With GGA-PBEsol, we obtain for the (100) surface plane of Lu2PbPd2 in P4/mbm (thickness t = 3.8 Å) a specific surface energy of 1.4 J/m2.